Task: estimate the LAK on r2SCAN geometries result for an O atom (bonded to 1 In, 1 Ga and 2 Zn; 3.59 Å from the defect) at an O vacancy (charge +2; the missing O was bonded to 1 In and 3 Zn; nearest metals Zn at 2.0 Å, Zn at 2.1 Å, In at 2.3 Å, Zn at 2.6 Å and In at 3.2 Å) in amorphous InGaZnO4 (remark: such values missed their lab check; a learned potential made the glass).
Answer: electric quadrupole coupling constant C_Q of the O-17 nucleus -2.73 MHz